DFT results

When the BaV8O16 (010) surface in P-1 (terminated by a half-occupied layer of O, with Ba beneath and, on the other side, terminated by a half-occupied layer of O, with 2 V beneath) is calculated with r²SCAN, the mean surface energy is 0.98 J/m² and the mean tensile surface stress averaged over directions is -0.8 N/m.
When Cd and Mg on each other's sites in MgCdO2 in R-3m (charge: 0) is calculated with r²SCAN, the energy to exchange two nearby atoms is 0.44 eV.
When Al substituting for Mg (Al_Mg) in dolomite-type MgSn(BO3)2 (at the allowed chemical potentials that minimize its formation energy) is calculated with r2SCAN with HSE06 band edges, the formation energy with Fermi level at valence band top (charge +1) is -2.95 eV and the formation energy with Fermi level at valence band top (charge -1) is 7.13 eV.
We ran r2SCAN with HSE06 band edges on a Te monovacancy (V_Te) in osmium ditelluride in Pnnm (at the allowed chemical potentials that minimize its formation energy) (remark: further charges may be stable) and found that its formation energy with Fermi level in mid gap is 4.12 eV.
When the (110) surface of Zn5Al3 in Cmmm (ending in half a plane of Zn over ZnAl) is calculated with r²SCAN, the outer atoms move out from slab middle (Zn) is -0.17 Å.
We ran r²SCAN on the (110) surface of YCuAgIn in F-43m (ending in YCuAgIn over YCuAgIn) and found that its work function is 3.79 eV.
When the lithium azide (100) surface in C2/m (N-terminated, with LiN beneath, from the bulk band edges) is calculated with r²SCAN, the ionization energy is 6.28 eV.
We ran HSE06 on the barium disilicate (001) surface in C2/c (terminated by a half-occupied layer of Ba, with O beneath, from the bulk band edges) and found that its ionization energy is 6.00 eV.
We ran r²SCAN on the Cd2OS (010) surface in Cm (Cd2OS-terminated, with Cd2OS beneath, from the bulk band edges) and found that its ionization energy is 5.97 eV.
We ran r²SCAN on the La3SbO7 (100) surface in Cmcm (La-terminated, with 3 O beneath) and found that its surface energy is 1.45 J/m2.
We ran r2SCAN+rVV10 on the (110) surface of Ba3LaTe4 in Cmmm (ending in half a plane of Ba over 2 Te) and found that its work function is 2.29 eV.
We ran r²SCAN on the CoIr3 (001) surface in C2/m (Co-terminated, with Ir beneath) and found that its work function is 4.44 eV.